Simulation summary

DFT (r2SCAN) predicts that the nitrogen interstitial (N_i) in TiC (Fm-3m, cubic) (a further low-energy defect structure, host C dislodged to an off-lattice position by N taking its site, 6 Ti and 1 C around the N atom, which lies 0.17 Å from the closest ideal C site) has a lowest of the three local vibrational mode energies of N (host atoms fixed) of 62 meV, a second-lowest of the three local vibrational mode energies of N (host atoms fixed) of 62 meV and a highest N vibrational frequency ħω in the rigid-lattice approximation of 68 meV.